Within r²SCAN, CrErB4 (Pbam, No. 55) is found to have a formation energy of -0.74 eV/atom. Ga2MnTi5 (I4/mmm, No. 139) was studied in r²SCAN, where its magnetic moment equals 0.26 μB/atom.